Experiment gives PtO (P42/mmc) a formation enthalpy of -71.6 kJ/mol (298 K).
Q: What does r2SCAN give for PtO in Pnma?
A: The energy of formation is -0.48 eV per atom.

Q: What does r2SCAN+rVV10 give for PtHf2S5 in P1?
A: The energy of formation is -1.45 eV per atom.

Task: estimate the r2SCAN+rVV10 result for FeNi2Bi intermetallic in Pmna.
Answer: largest atomic moment 3.17 μB, magnetisation 0.71 T, size of the spin polarisation at Fermi level 39 % and lead of parallel spins over the best other order 16 meV per magnetic atom

Q: What does r2SCAN+rVV10 give for Bi3Cu3Si2 in P63/mmc?
A: The volume is 20.2 Å³ per atom.

Task: estimate the r2SCAN result for CrFeLaMnN4 in P1.
Answer: net moment 0.01 μB per atom

Task: estimate the r2SCAN+rVV10 result for CmPS3 in R-3c.
Answer: volume 19.6 Å³ per atom

Q: What does r2SCAN give for the lanthanum scandium hafnium oxide LaScHfO5 in C2/m?
A: The volume is 13.6 Å³ per atom.

Task: estimate the r2SCAN result for InNO4Sr in P1.
Answer: density 4.16 g/cm³, energy above competing phases 187 meV/atom and cohesive energy 4.46 eV/atom

Q: What does r2SCAN give for BFMgO2 in Cmc21?
A: The volume is 10.7 Å³ per atom.

Task: estimate the r2SCAN result for Ti8Cr4InSn3 intermetallic in P-43m.
Answer: bulk modulus 106 GPa

Task: estimate the r2SCAN result for a (100)-oriented surface of ordered Ge0.625Si0.375O2 in Cmmm.
Answer: ionization potential 8.22 eV

Task: estimate the r2SCAN+DMFT at 600 K with a fixed double counting result for Co5Ni intermetallic in P-3m1 (double counting: fixed, bands: r2scan, kelvin: 600).
Answer: magnetic ions' share of the states at the poorer edge of the gap by DMFT, taken as 0 if there is no gap or a wide band sets it 0.00 %

Q: What does r2SCAN+rVV10 give for Sc2SiTe5 in C2/m?
A: The net moment is 0.00 μB per atom.

Task: estimate the r2SCAN result for Ti2W8Fe5 intermetallic in P42/mnm.
Answer: energy of formation 0.05 eV per atom

Task: estimate the r2SCAN result for Ca2O7RuSb in Imma.
Answer: largest atomic moment 1.58 μB, magnetisation 0.00 T and lead of parallel spins over the best other order -30 meV per magnetic atom

Q: What does r2SCAN+U+rVV10 give for AsInMnO5 in P-1?
A: The density is 5.34 g/cm³ and the energy above competing phases is 10 meV/atom.

Task: estimate the r2SCAN result for AgAl3O5 in P-1.
Answer: volume 10.0 Å³ per atom

Q: What does r2SCAN give for the magnesium gallium oxide Mg2Ga2O3 in Pm?
A: The density is 4.73 g/cm³, the energy above competing phases is 67 meV/atom, the cohesive energy is 4.66 eV/atom and the states at Fermi level is 0.06 per eV per atom.

Q: What does a learned potential, Reuss's bound at 300 K, on a structure that the potential relaxed and DFT didn't give for the gallium aluminum vanadium oxide GaAl2V3O12 in C2?
A: The Reuss bulk modulus at 300 K by a learned potential is 15.7 GPa.

Q: What does r2SCAN give for the calcium hydride CaH2 in Fm-3m?
A: The calculated band gap is 0.56 eV.

Q: What does r2SCAN+U give for the zinc vanadium oxide ZnV2O6 in P-3?
A: The net moment is 0.00 μB per atom.

Experiment gives MnMoO4 (α, C2/m) a density of 4.05 g/cm³ (297 K, pycnometry).
Task: estimate the r2SCAN result for the manganese molybdenum oxide MnMoO4 in I41md.
Answer: density 5.55 g/cm³, energy above competing phases 94 meV/atom, cohesive energy 5.44 eV/atom and states at Fermi level 0.22 per eV per atom

Task: estimate the r2SCAN+U result for the titanium technetium oxide TiTcO4 in P21212.
Answer: density 5.48 g/cm³ and energy above competing phases 23 meV/atom

As measured, O2Sb (cervantite, Pna21) has a density of 6.64 g/cm³. As measured, O2Sb (phase not stated) has a cohesive energy of 4.1853 eV per atom (0 K).
Task: estimate the r2SCAN result for O2Sb in P-6m2.
Answer: density 5.24 g/cm³, energy above competing phases 218 meV/atom and cohesive energy 4.02 eV/atom